Calculated properties

crystal; space group; case; theory; remark; result
α-GaN; -; gold interstitial, lowest-energy structure taken separately for each charge; r2SCAN; not checked against measurements; "lowest principal elastic dipole moment at charge 0 (positive sign: defect expands the lattice) 27.4 eV; intermediate eigenvalue of the elastic dipole tensor in charge state 0 (positive for lattice expansion) 28.4 eV; P_1 in the 0 charge state (elastic dipole principal values ordered P_1 ≥ P_2 ≥ P_3, positive for dilatation of the crystal) 36.7 eV"
rutile GeO2; P42/mnm; vacancy–fluorine defect pair (V_O–F_O), at the lowest point of the migration energy curve; PBEsol; "a rival form or path lies close; not checked against measurements"; "lowest principal value of the defect elastic dipole, q = +1, Fermi energy at the valence-band maximum (expansion positive) -7.6 eV; elastic dipole tensor, middle principal component, q = +1, E_F at VBM, positive if the defect expands the lattice -0.4 eV; elastic dipole tensor, max. principal value (q = +1, E_F at VBM, > 0 for expansion) 4.4 eV"
alpha-Al2O3; R-3c; Cl on O's site next to a vacancy of O, in its lowest form at each charge; DD-r2SCAN; not checked against measurements; "lowest principal value of the defect elastic dipole, q = +1, Fermi energy at the valence-band maximum (expansion positive) 10.0 eV; elastic dipole tensor, middle principal component, q = +1, E_F at VBM, positive if the defect expands the lattice 15.2 eV; elastic dipole tensor, max. principal value (q = +1, E_F at VBM, > 0 for expansion) 27.0 eV"
diamond cubic Si; Fd-3m; Nb on Si's site, in its lowest form at each charge; HSE06; -; "lowest principal value of the defect elastic dipole, q = +1, Fermi energy at the valence-band maximum (expansion positive) -10.7 eV; elastic dipole tensor, middle principal component, q = +1, E_F at VBM, positive if the defect expands the lattice 5.5 eV; elastic dipole tensor, max. principal value (q = +1, E_F at VBM, > 0 for expansion) 5.5 eV"
hafnon (HfSiO4); -; oxygen-site fluorine, lowest-energy structure taken separately for each charge; HSE06; "a doubtful state; not checked against measurements"; "lowest principal value of the defect elastic dipole, q = -1, Fermi energy at the valence-band maximum (expansion positive) 3.2 eV; elastic dipole tensor, middle principal component, q = -1, E_F at VBM, positive if the defect expands the lattice 5.1 eV; elastic dipole tensor, max. principal value (q = -1, E_F at VBM, > 0 for expansion) 17.2 eV"
hexagonal La2O3; -; vacancy–nitrogen defect pair (V_O–N_O), lowest-energy structure taken separately for each charge; r2SCAN; not checked against measurements; "lowest principal value of the defect elastic dipole, q = +1, Fermi energy at the valence-band maximum (expansion positive) -0.5 eV; elastic dipole tensor, middle principal component, q = +1, E_F at VBM, positive if the defect expands the lattice 1.3 eV; elastic dipole tensor, max. principal value (q = +1, E_F at VBM, > 0 for expansion) 4.4 eV"
cubic BN; F-43m; hydrogen–hydrogen defect pair (H_i–H_i), lowest-energy structure taken separately for each charge; DD-r2SCAN; not checked against measurements; "lowest principal elastic dipole moment at charge 0 (positive sign: defect expands the lattice) 12.9 eV; intermediate eigenvalue of the elastic dipole tensor in charge state 0 (positive for lattice expansion) 12.9 eV; P_1 in the 0 charge state (elastic dipole principal values ordered P_1 ≥ P_2 ≥ P_3, positive for dilatation of the crystal) 31.5 eV"
low quartz (SiO2); -; silicon-site silver, lowest-energy structure taken separately for each charge; HSE06; "the supercell may bias an open shell's anisotropy; not checked against measurements"; "lowest principal value of the defect elastic dipole, q = -2, Fermi energy at the valence-band maximum (expansion positive) 0.6 eV; elastic dipole tensor, middle principal component, q = -2, E_F at VBM, positive if the defect expands the lattice 1.9 eV; elastic dipole tensor, max. principal value (q = -2, E_F at VBM, > 0 for expansion) 10.6 eV"